Simulation summary

diamond cubic silicon, C-H pair (C(Si)–H(i)), charge 0, spin 1/2, about C3v symmetry, nucleus: H with 1 C at 1.12 Å, part of the defect, 2.14 Å from the atom with the most spin; DFT-HSE06; principal ¹H hyperfine value (smallest in size): 7.51 MHz; principal ¹H hyperfine value (middle in size): -45.1 MHz; principal ¹H hyperfine value (largest in size): -45.1 MHz
aqueous oxidation of the Si-Si bond of Si(OSiH3)(SiH3)(OH)-SiH3 (a cluster model of silicon with oxygen) by H2O2, reactants plus 3 explicit H2O, etchant conc. 1 M, multistep oxidative route; PBE0-D3(BJ)/SMD//B3LYP-D4 (remark: this method missed its lab check); Gibbs energy of the reactant complex relative to the separated reactants (25 °C): 18.8 kJ/mol; Gibbs energy of the first transition state relative to the separated reactants (Si-O forms and 3 H transfers, 25 °C): 72.3 kJ/mol; Gibbs energy of the intermediate relative to the separated reactants (adduct, 25 °C): 68.9 kJ/mol; Gibbs energy of the second transition state relative to the separated reactants (Si-O forms, Si-Si breaks, O-O breaks and 3 H transfers, 25 °C): 83.7 kJ/mol; Gibbs energy of the product complex relative to the separated reactants (25 °C): -506.2 kJ/mol
a-SiO2 (4.1 OH/nm²), reaction SiMe2(nBu)(NMe2) → SiC8H21N(H)* (in which the surface's O-H bond parts, with what it took from the surface in brackets; SiMe2(nBu)(NMe2) = butyl(dimethylamino)dimethylsilane), 1.45 nm² surface unit cell; ωB97M-V//r2SCAN+rVV10 (remark: r2SCAN+rVV10 missed its lab check on barriers; one patch of a glass that a learned potential made; the saddle may be that of another motion; the slab has a lower form); activation barrier (from the adsorbed state): 0.24 eV; transition-state energy (relative to the separated reactants): -0.93 eV
dissociative electron attachment to gas-phase SnOBr yielding Br⁻ and SnO; PBE0-D3(BJ)//ωB97X-D3(BJ) (remark: not checked against measurements); thermochemical threshold energy at 0 K: -1.66 eV
gas-phase dissociative ionization e⁻ + MoOCl(OtBu) → MoCl(OtBu) + O⁺ + 2 e⁻; ωB97M-V//ωB97X-D3(BJ) (remark: not checked against measurements); thermochemical threshold energy at 0 K: 20.41 eV
N on O's site in amorphous In-Ga-Zn oxide (In:Ga:Zn = 5:1:3), mean over sites; HISS (remark: a learned potential made the glass; not checked against measurements, and a related check on crystals missed; a single hole may be bound too weakly); effective correlation energy U: 0.15 eV
AlH2(Me-amd) adsorbed on Al-terminated θ-CuAl2(001), Me-amd: N,N'-dimethylacetamidinate; rev-vdW-DF2; longest C-N bond length within the adsorbate: 1.53 Å; C-C bond length within the adsorbate: 1.52 Å; longest Al-H bond length within the adsorbate: 1.75 Å
InGaZnO4 in a low-density amorphous state at 5.24 g/cm³, O atom (bonded to 1 In, 1 Ga and 2 Zn; 2.89 Å from the defect) at interstitial H (charge -1; as a hydroxyl; nearest metals Zn at 2.7 Å, In at 2.7 Å, Ga at 3.0 Å, Ga at 3.1 Å and In at 3.2 Å); LAK on r2SCAN geometries (remark: such values missed their lab check; a learned potential made the glass; metals trap two of the electrons, and in HSE06 such forms are almost never as stable as charge +1; includes a lasting rearrangement of the glass); quadrupole coupling C_Q of ¹⁷O: -2.92 MHz
TiCpCl3 adsorbed on Si-terminated C54-TiSi2(111); RPBE//rev-vdW-DF2 (remark: the same calculation in rev-vdW-DF2 missed its lab check); adsorption energy (negative if bound): 0.36 eV; formation energy (against Ti(s), CH4(g), HCl(g) and H2(g)): 2.46 eV
gas-phase fragmentation of CoCl2(NH2)⁺ to Cl⁺ and neutral CoCl(NH2); ωB97M-V//ωB97X-D3(BJ) (remark: not checked against measurements); dissociation energy at 0 K: 5.31 eV
cubic YCd3 (space group Fm-3m, no. 225), r²SCAN geometry; PBEsol + Boltzmann transport with a constant relaxation time (remark: the same calculation in r2SCAN missed its lab check on Hall coefficients for a constant mean free path); ordinary weak-field Hall coefficient at 295 K (negative if electron-like): -4.13 ×10⁻¹⁰ m³/C
gas-phase dissociative ionization e⁻ + Si(NMe2)3(OMe) → Si(NMe2)3 + OCH3⁺ (rearranged) + 2 e⁻; B2GP-PLYP-D3(BJ)//ωB97X-D3(BJ) (remark: not checked against measurements); thermochemical threshold energy at 0 K: 12.35 eV
orthorhombic zirconium disilicide (space group Cmcm, no. 63), Si self-interstitial (Si(i)); r2SCAN + transition-state theory with r2SCAN vibrations (remark: this method missed its lab check on diffusion in compounds); log10 of the defect's own diffusion coefficient in cm²/s at 300 °C (along c): -10.2
Mo(CO) adsorbed on the Si-terminated (112) surface of tetragonal MoSi2; r2SCAN+rVV10//rev-vdW-DF2 (remark: the same calculation in rev-vdW-DF2 missed its lab check); formation energy (against Mo(s), CH4(g), H2O(g) and H2(g)): 1.63 eV
gaseous GeHF, name: fluorogermylene; r2SCAN-D4//ωB97X-D3(BJ) (remark: not checked against measurements); adiabatic ionization energy: 9.61 eV; vertical electron affinity: 1.00 eV; adiabatic electron affinity: 1.11 eV; anion vertical detachment energy: 1.18 eV
Si(001)/SiO2 system, Si dangling bond (backed by three Si, a model of the Pb1 centre) near the interface, 0.7 Å from interface 2 on the Si side; DFT-HSE06 (remark: one site in one model; shallow levels aren't counted); stable charge with the Fermi level at the VBM of Si: 0.00 e; stable charge with the Fermi level at the CBM of Si: -1 e
the gas-phase ion-pair formation e⁻ + WS → W⁺ + S⁻ + e⁻; CCSD(T)//ωB97X-D3(BJ) (remark: not checked against measurements; some of this molecule's thresholds have a large triples correction; a ground state's spin is unsure); thermochemical threshold energy at 0 K: 10.76 eV
hydroxyl-covered (0001) face of alpha-Al2O3 with 15.3 bridged OH groups/nm², band of the bend of OH bonded to two Al (one mode per cell) at the reacting site after the step O-HfCl3* + H2O → O-HfCl2(OH)* + HCl (earlier: HfCl4 binds at O-H and loses Cl as HCl), 1.4 nm² supercell; DFT-PBEsol (remark: not checked against measurements; the product may have lower forms); infrared intensity (per cell, field normal to the surface): 14 km/mol
pyrrole adsorbed on W(110), with half a layer of O in threefold hollows (2×1), intact molecule, surface coverage 0.88 nm^-2; vdW-DF2 (remark: not checked against measurements); adsorption energy (negative if bound): -0.64 eV
a free-standing (011) film of 8 cation layers cut from polar orthorhombic (Pca21) Hf0.5Zr0.5O2, polar axis c, Hf and Zr in alternate planes, with 2 × (O replaced by 2 F) on each face per 37 Å² cell; r2SCAN on r2SCAN+rVV10 geometries (remark: not checked against measurements; includes the effect of the field from its faces' net charge); excess energy per surface area (mean of both faces, relative to the crystal and free HF and H2O at 0 K): -0.323 J/m²; energy relative to the bulk monoclinic (P21/c) phase and free HF and H2O at 0 K: -39.9 meV per cation
amorphous In-Ga-Zn oxide (In:Ga:Zn = 1:3:6), Zn atom (bonded to 4 O; 3.88 Å from the defect) at interstitial H (charge -1; as H on metal; nearest metals Zn at 1.6 Å, Zn at 1.6 Å, In at 2.7 Å, Zn at 3.1 Å and Zn at 3.2 Å); DFT-r2SCAN (remark: such values missed their lab check; a learned potential made the glass; usually not the lowest form at this charge; includes a lasting rearrangement of the glass); quadrupole coupling C_Q of ⁶⁷Zn: -22.6 MHz; field-gradient asymmetry η: 0.88
interstitial F in a non-crystalline In-Ga-Zn mixed oxide (In:Ga:Zn = 3:2:1 by moles of metal), site where it relaxes to a fluoride ion in the -1 charge state, F coordinated to Ga (1.91 Å) and In (2.49 Å), Fermi level at the CBM, relative to ½F2; HSE06 (relaxed in HSE06) (remark: a learned potential made the glass; not checked against measurements; one site in one model); formation energy (charge -1): -3.38 eV
gaseous CoMe(CO)3⁺, doublet, cation of: tricarbonyl(methyl)cobalt; r2SCAN-D4//ωB97X-D3(BJ); electronic energy of the quartet relative to the doublet: 0.67 eV
amorphous oxide of In and Ga in the atomic ratio 1:1, In atom (bonded to 6 O; 3.55 Å from the defect) at an O vacancy holding one H (charge +1; as H on metal; the missing O was bonded to 2 In and 1 Ga; nearest metals In at 1.8 Å, In at 2.0 Å, Ga at 2.8 Å, In at 3.6 Å and Ga at 3.7 Å); LAK on r2SCAN geometries (remark: such values missed their lab check, which had only other elements; a learned potential made the glass; includes a lasting rearrangement of the glass); quadrupole coupling C_Q of ¹¹⁵In: -128 MHz